Computed values

| compound | space group | system | theory | remark | result |
|---|---|---|---|---|---|
| In₇P₃As₄ | R3m, No. 160 | neutral P vacancy defect (Vac_P) (site 1 of 3), 42 atoms per supercell, pure elements as reference | r2SCAN+D3(BJ) | doubtful: it includes the strain energy of another functional's geometry | E_f 2.87 eV |
| AuPtScMg | F4̄3m, No. 216 | - | DFT (PBEsol) | - | wavenumber of the lowest-lying optical phonon at the Brillouin zone centre (negative if imaginary) 69.49 cm-1 |
| triclinic copper tungstate | - | (110) face, 10.3 Å slab | PET-OMat-S (machine-learned potential) | not the ground state | E_surf 0.80 J m⁻² |
| CuAl2-type In₂Ag | - | substitutional Cd on the Ag site (Cd_Ag), doped with 25% cadmium | DFT (PBEsol) | - | density of states within about 0.4 eV of the Fermi energy 0.369 states/eV per atom |
| Sn₄Pt₂Rh | R3̄m, No. 166 | - | hybrid DFT (HSE06) | - | calculated energy gap 0.00 eV |
| SnYCsCl₆ | P312, No. 149 | (112̄0) face, 14.3 Å slab | hybrid DFT (HSE06) | - | calculated energy gap 4.61 eV |
| Al₂Te₂BrI | Cm, No. 8 | substitutional Bi on the Te site (Bi_Te) (site 1 of 2), substitution level 1/12 | HSE06+D3(BJ) | doubtful: it includes the strain energy of another functional's geometry | substitutional energy 2.47 eV |
| HgCd₃SeTe₃ | Cm, No. 8 | - | PET-OMAD-S (machine-learned potential) | - | shear modulus (VRH average) 13.25 GPa; Young's modulus (Voigt–Reuss–Hill average) 35.99 GPa; Voigt-Reuss-Hill Poisson ratio ν_VRH 0.358; polycrystalline longitudinal elastic wave velocity vl 3.076 km s⁻¹; transverse elastic wave velocity in the polycrystal 1.447 km s⁻¹; elastic Debye temperature θD 151.5 K |
| Co₃Fe₂Ge | P3̄m1, No. 164 | - | DFT (r2SCAN) | - | enthalpy of formation -0.23 eV/atom |
| Mg₃Ba₂Si₄ | P1̄, No. 2 | - | optB88-vdW | - | density of states within about 0.4 eV of the Fermi energy 0.239 states/eV per atom |
| NpAsSe | P4/nmm | - | SOGGA | - | density of states within about 0.4 eV of the Fermi energy 1.916 states/eV per atom; degree of spin polarisation around EF 88.75 %; max. atomic spin moment ms 3.549 μ_B |
| ZrTi2Pt3Si3 | P3m1 | - | SevenNet-0 (machine-learned potential) | - | enthalpy of formation -0.97 eV/atom |